{"compound": "α-cristobalite SiO2(101) slab with 4.9 single Si–OH groups per square nanometer of surface", "system": "reaction O-SiMe(NMe2)2* + H2O → O-SiMe(NMe2)(OH)* + HNMe2 (co-reactant's ligand exchange; following O-H* + SiMe(NMe2)3 → O-SiMe(NMe2)2* + HNMe2; the grafted Si is bonded to one O of the surface), 1.63 nm² cell", "method": "r²SCAN+rVV10", "remark": "not checked against measurements", "adsorption energy prior to reaction (negative values indicate binding) [eV]": -0.77, "ΔE from infinitely separated reactants to infinitely separated products [eV]": -0.20, "reaction energy ΔE at the best site sampled, with reactants and products at infinite separation [eV]": -0.63}